Simulation summary

Q: What does r2SCAN-D4/SMD//B3LYP-D4 give for the aqueous cleavage of the Si-O bond of SiF3-OSiH3 (a cluster model of SiO2) by F⁻ (2 further explicit waters, etchant at 1 mol/L, associative path) (remark: this method missed its lab check)?
A: The Gibbs energy change from the separated reactants to the first intermediate (adduct) at 25 °C is -48.0 kJ mol⁻¹, the ΔG_TS2 relative to the free reactants (Si-O bond forming, T = 25 °C) is -30.3 kJ mol⁻¹, the ΔG(IM2) relative to isolated reactants (adduct, T = 25 °C) is -37.6 kJ mol⁻¹, the free energy of the third transition state (2 hydrogen transfers) relative to the isolated reactants at 25 °C is -11.1 kJ mol⁻¹, the ΔG(INT3, adduct) vs. separated reactants at 25 °C is -18.2 kJ mol⁻¹ and the relative Gibbs energy of TS4 (Si-O bond breaking, 25 °C, separated reactants set to zero) is -18.1 kJ mol⁻¹.

Task: estimate the ωB97M-V/SMD//B3LYP-D4 result for the aqueous cleavage of the Si-N bond of SiCl(OH)2-NHSiH3 (a cluster model of nitride with leftover Cl) by F⁻ (associative attack at 1 molar etchant, with 3 more water molecules included explicitly) (remark: this method missed its lab check).
Answer: Gibbs energy change from the separated reactants to the first intermediate (adduct) at 25 °C -16.6 kJ mol⁻¹, Gibbs free energy of the second transition state (H transfer) relative to the separated reactants at 25 °C 60.5 kJ mol⁻¹, ΔG(IM2) relative to isolated reactants (adduct, T = 25 °C) 52.8 kJ mol⁻¹ and relative Gibbs energy of TS3 (Si-N scission, 25 °C, separated reactants = 0) 62.1 kJ mol⁻¹

Task: estimate the PBE0-D3(BJ)/SMD//B3LYP-D4 result for the oxidative attack of CH3C(O)OOH on the Si–H bond of the SiGeSn model cluster Si(SiH3)(SnH3)(OH)-H in aqueous solution (explicit solvation by 3 extra waters, 1 molar etchant, oxidation in more than one elementary step) (remark: this method missed its lab check).
Answer: Gibbs energy change from the separated reactants to the first intermediate (adduct) at 25 °C 60.3 kJ mol⁻¹, free energy at 25 °C of the second activated complex (2 hydrogen transfers) relative to the sum of the individual reactant free energies 69.1 kJ mol⁻¹, ΔG(IM2) relative to isolated reactants (adduct, T = 25 °C) 33.9 kJ mol⁻¹ and Gibbs energy of the third transition state relative to the separated reactants (H-O forms, Si-H breaks, O-O breaks and 3 H transfers, 25 °C) 81.7 kJ/mol